Computed values

1. SrAg₂HfF₈ (Pmmm): r2SCAN electron mass (along b) 0.53 m_e, electron mass (along c) 0.61 m_e, electron mass (along a) 0.63 m_e
2. Ag₆F₅ (C2/m): r2SCAN elastic constant (C11) 123 GPa, elastic constant (C12) 73.3 GPa, elastic constant (C13) 71.5 GPa, elastic constant (C22) 106 GPa, elastic constant (C23) 64.8 GPa, elastic constant (C33) 89.2 GPa
3. SrLaSe2 (P4/mmm): r2SCAN+rVV10 interband ε2 (0.5 eV) 0.64, interband ε2 (0.75 eV) 0.29, interband ε2 (1 eV) 0.31, interband ε2 (1.25 eV) 0.66, interband ε2 (1.5 eV) 1.7, interband ε2 (2 eV) 2.2
4. AgIn₄ (I4/m): r2SCAN mean Bader charge (Ag) -0.23 e, mean Bader charge (In) 0.06 e
5. Mg7InSn2 (I4/mmm): r2SCAN mean interband ε2 from 800 to 2500 nm 19
6. Ti₂Nb₄Ge₅ (Ibam): r2SCAN electrons per atom (filled shells, Ge 4p) 2.9, band centre from the Fermi level (filled shells, Ge 4p) -3.58 eV
7. CaIrZn₃ (P4/nmm): r2SCAN formation energy -0.36 eV per atom
8. Ba₂CaBiO₆ (Fm3̄m): r2SCAN formation energy -2.24 eV per atom